With r2SCAN, we obtain for In4Sb3P [I-42m] (carriers: holes, per-atom: 0.05) a superconducting critical temperature Tc at a hole concentration of 0.05 per atom in r2SCAN of 0.0 K, a superconducting critical temperature Tc at a hole doping of 0.05 per atom (anisotropic theory, r2SCAN) of 0.0 K, an EPC constant λ at a p-type doping level of 0.05 holes/atom (r2SCAN) of 0.226 and a r2SCAN logarithmically averaged phonon energy ħω_log at a doping of 0.05 holes per atom of 10.2 meV.
With r2SCAN, we obtain for HfNb3C4 [R-3m] a calculated density of 9.09 g/cm3, an energy relative to competing phases of 3 meV per atom, a cohesive energy of 7.77 eV per atom and a density of states at the Fermi level of 0.32 per eV per atom.
Calculations on a (100) slab of Na3HgBi [P2_1/m] with r2SCAN+rVV10 yield a work function of 2.79 eV.
Calculations on Tl2MnSnTe4 [I-42m] with r2SCAN (remark: without LO-TO splitting) yield a top zone-centre optical mode of 200 cm⁻¹.